Task: estimate the DFT (r2SCAN) result for Zr₄Ni (I4/mmm, #139).
Answer: volume 20.4 Å3/atom